Simulation summary

| crystal | functional | remark | result |
|---|---|---|---|
| gallium nitride/In0.0625Al0.3125Ga0.625N, pseudomorphic on GaN(0001) | HSE06 + spin-orbit coupling | - | conduction band offset of the second layer with respect to the first layer 0.172 eV; calculated bandgap of the first layer 3.223 eV; calculated bandgap of the second layer 3.471 eV |
| ZnTe0.125S0.875/Ga0.8125Al0.1875P, pseudomorphic on ZnTe0.125S0.875(110) | HSE06 + spin-orbit coupling | this method failed a lab check: barrier for electrons | conduction band offset of the second layer with respect to the first layer 0.091 eV |
| Cd0.5Zn0.5S/zinc selenide, pseudomorphic on GaAs(001) | HSE06 + spin-orbit coupling | - | conduction band offset of the second layer with respect to the first layer 0.375 eV; valence band offset of the first layer with respect to the second layer -0.622 eV; calculated bandgap of the first layer 2.565 eV; calculated bandgap of the second layer 2.318 eV |
| Ge0.25Si0.75/Sn0.03125Si0.96875, pseudomorphic on Ge0.25Si0.75(001) | HSE06 + spin-orbit coupling | - | conduction band offset of the second layer with respect to the first layer -0.133 eV; valence band offset of the first layer with respect to the second layer 0.095 eV; calculated bandgap of the first layer 1.020 eV; calculated bandgap of the second layer 0.982 eV |
| In0.1875Al0.8125As0.4375P0.5625/AlP0.3125As0.6875, pseudomorphic on GaAs(001) | HSE06 + spin-orbit coupling | - | conduction band offset of the second layer with respect to the first layer -0.045 eV; valence band offset of the first layer with respect to the second layer -0.031 eV; calculated bandgap of the first layer 2.006 eV; calculated bandgap of the second layer 1.930 eV |
| β-Al0.25In0.25Ga1.5O3/β-Ga1.75Al0.25O3, pseudomorphic on β-Ga2O3(−201) | a dielectric-dependent hybrid + spin-orbit coupling | - | conduction band offset of the second layer with respect to the first layer 0.091 eV; calculated bandgap of the first layer 5.051 eV; calculated bandgap of the second layer 5.247 eV |
| Ga0.875In0.125As/germanium, pseudomorphic on GaAs(110) | HSE06 + spin-orbit coupling | this method failed a lab check: barrier for electrons | conduction band offset of the second layer with respect to the first layer 0.102 eV |
| La0.5Bi0.5AlO3/LaAlO3 on LaAlO3(001) | a dielectric-dependent hybrid + spin-orbit coupling | this method failed a lab check: barrier for electrons | conduction band offset of the second layer with respect to the first layer 1.067 eV |